the reaction of adsorbed Al(CH3)2 with adsorbed MoF6 to form adsorbed Al(CH3)2F and MoF5 on Mo(111) was studied in rev-vdW-DF2 (remark: this method missed its lab check; a lower minimum lies just before the saddle; the top lies below the separated reactants or products), where its activation barrier from the separately adsorbed reactants equals -1.12 eV.
Within RPBE//rev-vdW-DF2, NH3* + Cl* → NH2* + HCl* on Rh(111) (6.0 Cl/nm² precoverage) (1.01 nm² cell) is found to have an activation barrier from the separately adsorbed reactants of 2.13 eV and a reverse activation barrier from the separately adsorbed products of 0.72 eV.
Within r2SCAN+rVV10//rev-vdW-DF2, the elementary step CH2CHCH2* + O* → CH2CHCH* + OH* on Ir(111) (remark: the same calculation in rev-vdW-DF2 missed its lab check; a lower path, on which other bonds change too, may exist) is found to have an activation barrier from the separately adsorbed reactants of 1.49 eV.
the reaction Ru(C2H5)Cp(CO)2* + H* → Ru(C2H5)(CO)2* + CpH* on Ru(0001) precovered with 10.1 H per nm² (1.59 nm² cell) was studied in RPBE//rev-vdW-DF2 (remark: the layer rearranges into a higher form than its reference, and a lower one may exist; the search may have missed a lower arrangement of the layer; a lower path, on which other bonds change too, may exist; only an estimate, as no saddle converged), where its activation barrier from the separately adsorbed reactants equals 1.56 eV.
the reaction Cu(P(CH3)3)(Cp)* + O* → Cu(cyclo[CCHCHCHCH])(P(CH3)3)* + OH* on Cu(111) was studied in r2SCAN+rVV10//rev-vdW-DF2 (remark: the same calculation in rev-vdW-DF2 missed its lab check; a lower minimum lies just before the saddle), where its activation barrier from the separately adsorbed reactants equals 0.18 eV.
Within r2SCAN+rVV10//rev-vdW-DF2, the reaction Al(N(CH3)2)2* + Ti(CH3)Cl3* → Al(N(CH3)2)2Cl* + Ti(CH3)Cl2* on Al-terminated γ-TiAl(110) (remark: the same calculation in rev-vdW-DF2 missed its lab check; close to its periodic image, so may depend on the cell's size; a lower minimum lies just before the saddle; the slab's lower magnetic state isn't used) is found to have an activation barrier from the separately adsorbed reactants of 0.61 eV.
the elementary step WCl6* + Zn* → WCl5* + ZnCl* on W(110) was studied in rev-vdW-DF2 (remark: this method missed its lab check; only an estimate, as no saddle converged), where its activation barrier from the separately adsorbed reactants equals 0.01 eV.